When Aurivillius-phase barium bismuth niobate is calculated with r²SCAN+D3(BJ), the computed smallest direct gap is 2.275 eV.

We ran DFT-PBEsol on a 2D form of potassium oxide (on the lattice of Tl2O) and found that its computed band gap is 0.00 eV.